DFT results

## tetragonal Mo₂B(101) contact to cubic GaSb(110)
r²SCAN+rVV10 with HSE06 band edges results
remark: this method failed a lab check: a barrier's change between two metals on one substrate
electron barrier: 0.525 eV
hole barrier: 0.0894 eV